First-principles data

In-doped MgZnO2 (Pmc2₁) with 3.12% of the Zn sites replaced by In (6.6×10²⁰ cm⁻³), chemically ordered alloy, periodic neutral impurities, r2SCAN lattice of the undoped host, spin-orbit coupling neglected by r²SCAN (remark: the same calculation in HSE06 missed its lab check) -> theoretical change in the band gap (undoped host with as many electrons in jellium) -0.014 eV, rise of the absorption edge (undoped host with as many electrons in jellium) 0.747 eV, optical effective mass (undoped host with as many electrons in jellium) 0.438 m_e, unscreened plasma energy (undoped host with as many electrons in jellium) 1.44 eV
P-4m2 phase of Si3Ge with antimony substituted for 1.04% of its silicon atoms (3.8×10²⁰ dopants per cm³), ordered (non-random) alloy, ordered array of neutral dopants, site adjacent to 2 Si and 2 Ge atoms, undoped-host r2SCAN cell, site point group C2v, SOC off by LAK on r²SCAN geometries (remark: the same calculation in HSE06 missed its lab check; another form is close in energy, and other methods may prefer it) -> theoretical change in the band gap (undoped host with as many electrons in jellium) 0.003 eV
Ia-3 In2O3 containing 1.9×10²¹ I atoms/cm³ in place of 4.17% of the O atoms, periodic charge-neutral doping, pristine r2SCAN lattice constants, SOC not included by TASK on r²SCAN geometries (remark: the same calculation in HSE06 missed its lab check) -> theoretical change in the band gap (undoped host with as many electrons in jellium) -0.098 eV, rise of the absorption edge (undoped host with as many electrons in jellium) 1.543 eV, optical effective mass (undoped host with as many electrons in jellium) 0.458 m_e, unscreened plasma energy (undoped host with as many electrons in jellium) 2.40 eV
wz-CdS (P6_3mc) with 1.39% Br substitution on the S sublattice, 2.8×10²⁰ cm⁻³, without spin-orbit coupling, r2SCAN+rVV10 cell size and shape kept as before doping, periodically spaced neutral dopants by LAK on r²SCAN geometries (remark: the same calculation in HSE06 missed its lab check) -> theoretical change in the band gap (undoped host with as many electrons in jellium) 0.000 eV, rise of the absorption edge (undoped host with as many electrons in jellium) 0.715 eV, optical effective mass (undoped host with as many electrons in jellium) 0.317 m_e, unscreened plasma energy (undoped host with as many electrons in jellium) 1.10 eV
InSb (space group F-43m) doped with 9.0×10²⁰ cm⁻³ Mg occupying 6.25% of the In sublattice, without spin-orbit coupling, r2SCAN+rVV10 cell size and shape kept as before doping, periodically spaced neutral dopants by LAK on r²SCAN geometries (remark: the same calculation in HSE06 missed its lab check) -> theoretical change in the band gap (undoped host with as many holes in jellium) -0.004 eV, rise of the absorption edge (undoped host with as many holes in jellium) 0.595 eV, optical effective mass (undoped host with as many holes in jellium) 0.408 m_e, unscreened plasma energy (undoped host with as many holes in jellium) 1.75 eV
BAs (space group F-43m) doped with 5.7×10²⁰ cm⁻³ C occupying 1.56% of the As sublattice, periodic charge-neutral doping, pristine r2SCAN lattice constants, SOC not included by TASK on r²SCAN geometries (remark: the same calculation in HSE06 missed its lab check) -> theoretical change in the band gap (undoped host with as many holes in jellium) 0.010 eV, optical effective mass (undoped host with as many holes in jellium) 0.292 m_e, unscreened plasma energy (undoped host with as many holes in jellium) 1.64 eV
antimony-doped diamond (Fd-3m, 1.56% of C sites substituted, 2.8×10²¹ cm⁻³), periodic charge-neutral doping, pristine r2SCAN lattice constants, SOC not included by TASK on r²SCAN geometries (remark: the same calculation in HSE06 missed its lab check) -> theoretical change in the band gap (undoped host with as many electrons in jellium) -0.019 eV, optical effective mass (undoped host with as many electrons in jellium) 0.403 m_e, unscreened plasma energy (undoped host with as many electrons in jellium) 3.08 eV